{"compound": "β-Si3N4(10-10) with a mixed termination of 4.5 NH2 nm⁻² and 4.5 NH nm⁻²", "system": "etch step (*N)3Si(NH2) + HF(g) + NH3(g) → (*N)3SiF + NH3(g) + NH3(g) (HF replacing NH2, with NH3 as the proton's relay), 1.32 nm² cell", "method": "r²SCAN+rVV10", "calculated thin-slab energy gap before the reaction step, taking surface states into account [eV]": 4.13, "calculated gap between the highest occupied and lowest unoccupied levels of the thin slab, surface states included, after the step and loss of any gaseous product [eV]": 4.20}
{"compound": "α-cristobalite SiO2(101) at a single-silanol coverage of 4.9 groups/nm²", "system": "etch step (*O)Si(CH3)3 + H2O(g) → *OH + Si(CH3)3(OH)(g) (H2O breaking the last Si-O back bond), 1.63 nm² cell", "method": "HSE06-D3(BJ)//r²SCAN+rVV10", "calculated thin-slab energy gap before the reaction step, taking surface states into account [eV]": 6.77, "energy of the highest occupied state of the initial slab, referenced to vacuum [eV]": -7.97, "slab conduction band minimum (CBM) including surface states, relative to vacuum, before reaction [eV]": -1.21, "calculated thin-slab band gap including surface states at the transition state [eV]": 5.81, "calculated gap between the highest occupied and lowest unoccupied levels of the thin slab, surface states included, after the step and loss of any gaseous product [eV]": 7.76, "E_HOMO of the reacted slab (E_vac = 0, any gas product removed) [eV]": -9.22}